DFT results

Q: What does r²SCAN+rVV10 give for a single Pd adatom on Cu(110) (remark: this method missed its lab check on barriers)?
A: The hopping diffusion barrier in the easiest direction is 0.379 eV, the hopping diffusion barrier in the second easiest direction is 1.656 eV and the barrier for exchange with a surface atom is 0.403 eV.

Q: What does r²SCAN+rVV10 give for a single adatom of W on Mo(110) with one quarter of its top-layer sites taken by Zn (remark: not checked against measurements; the added element's arrangement is assumed)?
A: The hopping diffusion barrier in the easiest direction is 1.637 eV and the barrier for exchange with a surface atom is 1.200 eV.

Task: estimate the PBEsol result for a single W adatom on Ru(0001) with a quarter monolayer of N (remark: not checked against measurements; the added element's arrangement is assumed).
Answer: hopping diffusion barrier in the easiest direction 0.796 eV

Task: estimate the r²SCAN+rVV10 in VASP result for an isolated Sb adatom on the clean p(2×2) buckled-dimer Si(100) surface (remark: this method missed its lab check on barriers; the adatom is metastable, as it's lower once it enters or rearranges the surface; may depend on the cell and k-mesh).
Answer: hopping diffusion barrier in the easiest direction 0.455 eV

Q: What does RPBE give for Mn_1 on clean ZrN(100) (remark: the same calculation in r2SCAN+rVV10 missed its lab check on barriers; the program warned about an electronic state)?
A: The hopping diffusion barrier in the easiest direction is 0.458 eV.